{"compound": "Sc2Co3Al", "space_group": "#166", "system": "neutral point defect Co_Al, 24-site supercell", "method": "r²SCAN", "average outward breathing displacement of the defect's nearest neighbours [Å]": -0.036, "maximum displacement of a host atom from its unrelaxed position [Å]": 0.045}
{"compound": "pyrite-type GeN2", "space_group": "#205", "system": "point defect O_N, 1 out of 16", "method": "DFT-LDA", "remark": "doubtful: it includes the strain energy of another functional's geometry", "substitutional energy [eV]": -0.15}
{"compound": "Mo5Ag(100)", "space_group": "#10", "system": "8.0 Å slab", "method": "GGA-PBEsol", "surface energy σ [J m-2]": 3.01}
{"compound": "SrCuBiS3", "space_group": "P21/m", "system": "(010) surface, 7.9 Å film", "method": "r²SCAN", "mean NN distance [Å]": 2.506, "slab thickness between the outermost nuclei [Å]": 6.435, "shortest nearest-neighbor distance [Å]": 2.251}
{"compound": "W2STe3", "space_group": "#31", "method": "r²SCAN+rVV10", "a-axis lattice constant [Å]": 3.436, "lattice parameter b [Å]": 14.19, "c-axis length [Å]": 5.922}
{"compound": "B2AsP", "space_group": "#115", "system": "neutral point defect V_B, 32-atom supercell, referenced to the pure elements", "method": "GGA-PBEsol", "E_form [eV]": 2.97}
{"compound": "Ti2NbGe6", "space_group": "C222", "system": "(001) surface, 13.5 Å film", "method": "r²SCAN", "surface energy σ [J m-2]": 1.68}
{"compound": "Pd2Au2Bi", "system": "thin film exposing the (100) face, thickness ≈ 14 Å, indices referred to the ordered cell, Ag substituted for the outermost Au", "method": "GGA-PBEsol", "electron work function [eV]": 4.52}
{"compound": "platinum pernitride", "space_group": "#205", "system": "point defect Mn_Pt, 1 out of 16", "method": "r²SCAN", "a-axis lattice constant [Å]": 4.814, "⟨d⟩ from the doped site to its 6 NNs [Å]": 2.057, "volumetric strain based on volume per atom [%]": -0.376}
{"compound": "RuIr3", "space_group": "#221", "method": "r²SCAN", "a-axis lattice constant [Å]": 3.828}
{"compound": "MgCd3Sn2O8", "space_group": "#6", "method": "WC", "conduction-band effective mass [mₑ]": 0.17}
{"compound": "Zr6O11", "space_group": "#25", "system": "point defect Nb_Zr (site 3 of 6), 8.33% Nb-doped", "method": "CAM-B3LYP", "remark": "doubtful", "calculated maximum bandgap in the neighbourhood of the Fermi energy [eV]": 4.016}
{"compound": "V2WFe(110)", "space_group": "#225", "system": "8.3 Å slab", "method": "r²SCAN", "remark": "doubtful: a missing or small moment may come from starting with too little spin, or none", "surface energy σ [J m-2]": 3.18}
{"compound": "calcium scandate", "space_group": "#141", "method": "HSE", "calculated maximum bandgap in the neighbourhood of the Fermi energy [eV]": 5.552, "calculated occupied-unoccupied gap [eV]": 5.552}
{"compound": "kesterite-type CZTSe", "system": "point defect Si_Cu (site 1 of 2), 1 out of 8", "method": "r²SCAN", "substitutional energy [eV]": 2.61}
{"compound": "Ag2Cu3Al", "space_group": "P2/m", "system": "(001) surface, 13.1 Å film", "method": "SCAN+rVV10", "calculated band gap [eV]": 0.00}